Simulation summary

According to HSE06, neutral fluorine at an interstitial site (F_i) in W2Re2SSe7 (P1, triclinic) (periodic cell with 24 atoms) has a DOS near EF (about ±0.4 eV) of 0.219 states/eV per atom.

At the HSE06 level, lead incorporated on the tungsten sublattice (Pb_W) in epsilon-Fe2N-type tungsten semicarbide (1 out of 18) shows a DOS near EF (about ±0.4 eV) of 0.388 states/eV per atom.

According to HISS, Hf substituting for Fe in L12 Fe3Pt (Pm-3m) (1 in 24) (remark: doubtful: the cells may differ in a second way, such as a distortion that only some of them made, so their differences needn't come from the stated change) has a DOS near EF (about ±0.4 eV) of 0.304 states/eV per atom, a spin polarisation in the vicinity of the Fermi level of -36.36 %, a net spin magnetic moment per cell of 73.35 μ_B and a maximum local spin moment of 3.467 μ_B.

At the PBEsol level, MnFe5PdNi3 (P4mm, tetragonal) (remark: doubtful) shows a DOS near EF (about ±0.4 eV) of 0.925 states/eV per atom, a spin polarisation in the vicinity of the Fermi level of -17.51 %, a Hill-averaged shear modulus GH of 106.5 GPa, an E_VRH of 271.6 GPa, a C11 of 404.7 GPa and a C12 of 48.91 GPa.

According to PBEsol, Co2NiGa3 (P4/mmm, tetragonal) has a DOS near EF (about ±0.4 eV) of 0.550 states/eV per atom.

According to AM05, Hf4Ti4C5 (R3m, rhombohedral) (remark: doubtful: the average over energy may be far from the value at the Fermi level itself, and can even change the other way) has a DOS near EF (about ±0.4 eV) of 0.480 states/eV per atom.

At the rVV10 level, technetium incorporated on the manganese sublattice (Tc_Mn) in MnCoO4 (C2/m, monoclinic) (1 out of 6) shows a DOS near EF (about ±0.4 eV) of 0.505 states/eV per atom, a spin polarisation in the vicinity of the Fermi level of 61.96 %, a net spin magnetic moment per cell of 12 μ_B and a maximum local spin moment of 2.511 μ_B.

At the PBEsol level, Ru3Rh4Co7 (P3m1, trigonal) shows a DOS near EF (about ±0.4 eV) of 1.141 states/eV per atom, a spin polarisation in the vicinity of the Fermi level of -11.73 %, a Hill-averaged shear modulus GH of 132.3 GPa, an E_VRH of 340.8 GPa, a C11 of 476.7 GPa and a C12 of 176.5 GPa.

According to PBEsol, RuCuAl6 (P2/m, monoclinic) has a DOS near EF (about ±0.4 eV) of 0.423 states/eV per atom.

At the HSE06 level, a neutral platinum-on-antimony antisite defect (Pt_Sb) (next to 2 Ni, 1 Pt and 1 Sb) in PtNiSb4 (P2/m, monoclinic) (periodic cell with 24 atoms) shows a DOS near EF (about ±0.4 eV) of 0.299 states/eV per atom.

At the PBEsol level, lead incorporated on the aluminum sublattice (Pb_Al) (next to 2 Al and 10 Ni) in Ni13Al3 (Amm2, orthorhombic) (1 out of 6) shows a DOS near EF (about ±0.4 eV) of 1.472 states/eV per atom, a spin polarisation in the vicinity of the Fermi level of -12.84 % and a maximum local spin moment of 0.180 μ_B.

According to HSEsol, TaNb2Mo3 (Pmma, orthorhombic) has a DOS near EF (about ±0.4 eV) of 0.636 states/eV per atom.

At the OFR2 level, V7Ni (I4/mmm, tetragonal) shows a DOS near EF (about ±0.4 eV) of 1.148 states/eV per atom.

At the HISS level, ordered Ta0.625Nb0.375C (P4/mmm, tetragonal) shows a DOS near EF (about ±0.4 eV) of 0.265 states/eV per atom.

At the r2SCAN level, neutral interstitial silicon (Si_i) in BaMg2PtSi (I4mm, tetragonal) (periodic cell with 25 atoms) (remark: doubtful: the average over energy may be far from the value at the Fermi level itself, and can even change the other way) shows a DOS near EF (about ±0.4 eV) of 0.367 states/eV per atom.

According to HISS, Hg substituting for Mg in MgLa2Cu4Si3 (P-4m2) (1 in 4) has a DOS near EF (about ±0.4 eV) of 0.328 states/eV per atom.

At the HSE06 level, a neutral Ta-on-Al antisite (next to 6 Al and 6 Ta) in TiTaAlC (P-6m2) (32-atom cell) shows a DOS near EF (about ±0.4 eV) of 0.303 states/eV per atom.

At the HSE06 level, arsenic incorporated on the phosphorus sublattice (As_P) in MgNiP (P6_3/mmc, hexagonal) (1 out of 8) shows a DOS near EF (about ±0.4 eV) of 0.413 states/eV per atom.

According to r2SCAN+rVV10, Sr3Ti2AlO9 (P-3m1, trigonal) has a DOS near EF (about ±0.4 eV) of 0.367 states/eV per atom.

At the HSE06 level, neutral carbon at an interstitial site (C_i) in La2ScPt4Ga3 (P-4m2, tetragonal) (periodic cell with 30 atoms) shows a DOS near EF (about ±0.4 eV) of 0.457 states/eV per atom.

According to PBEsol, La3PSe2 (P-3m1, trigonal) has a DOS near EF (about ±0.4 eV) of 0.500 states/eV per atom.

At the r2SCAN level, tin incorporated on the magnesium sublattice (Sn_Mg) in MgZrRuRh (P4mm, tetragonal) (1 out of 8) shows a DOS near EF (about ±0.4 eV) of 0.390 states/eV per atom.

At the LDA level, germanium incorporated on the bismuth sublattice (Ge_Bi) (5-fold site) in Ba2Ag4Bi3Sb (C222, orthorhombic) (1 out of 9) shows a DOS near EF (about ±0.4 eV) of 0.365 states/eV per atom.

According to HSE06, Cu substituting for Au in AuAg2 (Fddd) (1 in 8) has a DOS near EF (about ±0.4 eV) of 0.242 states/eV per atom.

According to r2SCAN, Ta substituting for Sc in ScAg3Al2 (P63/mmc) (1 in 6) has a DOS near EF (about ±0.4 eV) of 0.417 states/eV per atom.

According to rev-vdW-DF2, Cd substituting for Mg (8-fold site) in Mg5Au3 (P63/mcm) (1 in 20) (remark: doubtful) has a DOS near EF (about ±0.4 eV) of 0.328 states/eV per atom.

According to optPBE-vdW, Fe2CoGaC (P2/m) has a DOS near EF (about ±0.4 eV) of 0.998 states/eV per atom, a spin polarisation in the vicinity of the Fermi level of -31.56 % and a maximum local spin moment of 1.096 μ_B.

At the HSE06 level, ruthenium incorporated on the rhodium sublattice (Ru_Rh) in Sc4RhNi2Zn (R-3m, rhombohedral) (1 out of 4) shows a DOS near EF (about ±0.4 eV) of 0.461 states/eV per atom.

At the SCAN+rVV10 level, manganese incorporated on the iron sublattice (Mn_Fe) in YFeIrSi2 (I-4m2, tetragonal) (1 out of 5) shows a DOS near EF (about ±0.4 eV) of 0.423 states/eV per atom, a spin polarisation in the vicinity of the Fermi level of -6.79 %, a net spin magnetic moment per cell of 2.884 μ_B and a maximum local spin moment of 3.138 μ_B.

According to AM05, neutral interstitial manganese (Mn_i) in Mn4FeGe3 (P-31m, trigonal) (periodic cell with 32 atoms) has a DOS near EF (about ±0.4 eV) of 0.780 states/eV per atom, a spin polarisation in the vicinity of the Fermi level of -11.10 %, a net spin magnetic moment per cell of 51.42 μ_B and a maximum local spin moment of 3.077 μ_B.

At the AM05 level, neutral interstitial aluminum (Al_i) in MnAl5 (P2_1/m, monoclinic) (periodic cell with 36 atoms) shows a DOS near EF (about ±0.4 eV) of 0.504 states/eV per atom.

According to PBEsol, A15 W3Si has a DOS near EF (about ±0.4 eV) of 0.434 states/eV per atom.